## Bi<sub>4</sub>Sb<sub>3</sub>Te(100) [Pm, #6], SbTe termination above Bi
r²SCAN+rVV10 results
WF: 4.56 eV

## La6Mg23Sb [Fm-3m], (100) surface, ending in 4 Mg over 4 Mg and La
r2SCAN results
WF: 3.44 eV

## samarium gold germanide SmAuGe [P6<sub>3</sub>mc, #186], (0001) surface, a half-occupied layer of Sm termination above Ge
r2SCAN results
WF: 2.27 eV

## Pr<sub>11</sub>Ni<sub>4</sub>In<sub>9</sub> intermetallic [Cmmm, #65], (100) surface, 2 Pr termination above Pr
r2SCAN results
WF: 2.76 eV

## Ti6N [P-31m], (2-1-11) surface, ending in 3 Ti over N
r2SCAN results
WF: 3.92 eV

## yttrium silver antimonide YAgSb<sub>2</sub> [P4/nmm, #129], (001) surface, 2 Sb termination above Y
r2SCAN results
WF: 5.13 eV

## NbIr [P4/mmm], (001) surface, ending in half a plane of Ir over Nb
r2SCAN results
WF: 4.41 eV

## RhPt4 [I4/m], (101) surface, ending in half a plane of Rh over Pt
r2SCAN results
WF: 5.07 eV

## Y<sub>3</sub>Ir<sub>2</sub>PdIn<sub>2</sub>Sn(011) [Amm2, #38], YPdIn termination above In
r2SCAN results
WF: 3.66 eV

## titanium tantalum nitride TiTa<sub>3</sub>N<sub>4</sub> [Pm-3m, #221], (211) surface, N (out of Ta<sub>2</sub>N<sub>2</sub>) termination above TiTaN<sub>2</sub>
r2SCAN results
WF: 4.33 eV

## cobalt aluminum boride Co<sub>3</sub>Al<sub>2</sub>B<sub>2</sub> [Cmmm, #65], (110) surface, a half-occupied layer of Co termination above Co and B
r2SCAN results
WF: 4.78 eV

## SrPtSbO<sub>6</sub>(10-10) [P312, #149], a half-occupied layer of SrO<sub>2</sub> termination above Pt
r2SCAN results
WF: 5.12 eV

## tetragonal Fe<sub>2</sub>B(100), a half-occupied layer of B termination above Fe
r2SCAN results
WF: 4.69 eV
measured: Fe2B (I4/mcm): work function 3.3 eV

## MgWRu2 [Fm-3m], (111) surface, ending in half a plane of Mg over Ru
r2SCAN results
WF: 3.91 eV

## La3Pt2Si2N3 [I4/mmm], (101) surface, ending in half a plane of La over Pt
r2SCAN results
WF: 2.99 eV

## La<sub>2</sub>Ag<sub>3</sub>InGa<sub>4</sub> intermetallic [P-4m2, #115], (001) surface, a half-occupied layer of La termination above Ag
r2SCAN results
WF: 2.50 eV

## Ta2GaC MAX phase [P63/mmc], (10-11) surface, ending in Ga over Ta
r2SCAN results
WF: 4.13 eV

## bismuth selenide Bi<sub>8</sub>Se<sub>3</sub> [R-3m, #166], (01-12) surface, Bi termination above Se and Bi
r²SCAN+rVV10 results
WF: 4.22 eV

## lanthanum iridium antimonide La<sub>2</sub>Ir<sub>3</sub>Sb<sub>4</sub> [Pnma, #62], (100) surface, Ir termination above Sb and 2 La
r2SCAN results
WF: 3.99 eV

## Ni4Ir3 [I4/mmm], (103) surface, ending in half a plane of Ir over Ir and Ni
r2SCAN results
WF: 4.82 eV

## TbCoC2 [Amm2], (011) surface, ending in Co over C
r2SCAN results
WF: 4.17 eV

## lanthanum iridium gallium phosphide LaIr<sub>2</sub>GaP [P4/nmm, #129], (001) surface, P termination above 2 Ir
r2SCAN results
WF: 4.74 eV

## Ir2AuZn3 [Cmmm], (131) surface, ending in Ir2AuZn3 over Ir2AuZn3
r2SCAN results
WF: 5.04 eV

## scandium magnesium gold silicide ScMgAu<sub>2</sub>Si<sub>2</sub> [P-6m2, #187], (10-10) surface, 2 Au termination above 2 Si
r2SCAN results
WF: 4.49 eV

## ErCu4Au [F-43m], (100) surface, ending in 2 Cu over Au
r2SCAN results
WF: 4.21 eV

## MgInCr4Se8 [F-43m], (110) surface, ending in half a plane of Se over Cr, Cr, 2 Se and MgInCr2Se4
r2SCAN results
WF: 5.02 eV

## calcium iridium silicide CaIr<sub>3</sub>Si<sub>7</sub> [R-3c, #167], (0001) surface, a half-occupied layer of Ca termination above 3 Si
r2SCAN results
WF: 4.11 eV

## Ag<sub>3</sub>Sn intermetallic [Imm2, #44], (011) surface, Ag termination above Sn
r2SCAN results
WF: 4.24 eV

## antiperovskite Ba<sub>3</sub>SnO(111), O termination above Ba<sub>3</sub>Sn
r²SCAN+rVV10 results
WF: 2.93 eV

## FeIr<sub>3</sub> intermetallic [Pm-3m, #221], (100) surface, FeIr termination above 2 Ir
r2SCAN results
WF: 5.10 eV

## strontium calcium iron oxide Sr<sub>3</sub>CaFe<sub>4</sub>O<sub>12</sub> [Amm2, #38], (100) surface, Sr<sub>2</sub>O<sub>2</sub> termination above Fe<sub>2</sub>O<sub>3</sub>
r2SCAN results
WF: 2.81 eV

## nickel iridium fluoride NiIrF<sub>6</sub> [P-31c, #163], (0001) surface, 3 F termination above Ir
r2SCAN results
WF: 8.23 eV